Formula; System; Theory; Remark; Electron affinity (EA) based on the bulk conduction band edge, averaged over the top and bottom surfaces [eV]
freestanding (101)-oriented monoclinic Hf0.5Zr0.5O2 (P21/c) thin film with a thickness of 8 cation layers; Hf and Zr on alternating planes, each surface covered with 3 H2O per 41 Å² cell; r2SCAN+rVV10; "not checked against measurements; sensitive to the arrangement of H; the k-mesh can miss a band edge"; 1.84